Computed values

| Crystal | Symmetry | Method | Plasma frequency [eV] | Rms Fermi velocity [×10⁵ m/s] | Resistivity times mean free path [×10⁻¹⁶ Ω m²] | Lowest plasma frequency [eV] | Highest plasma frequency [eV] | Resistivity times mean free path along best axis [×10⁻¹⁶ Ω m²] |
|---|---|---|---|---|---|---|---|---|
| LaCe2Rh2Pd2Si4 | Immm, orthorhombic | r²SCAN | 2.05 | 2.19 | 29.5 | 1.94 | 2.20 | 25.1 |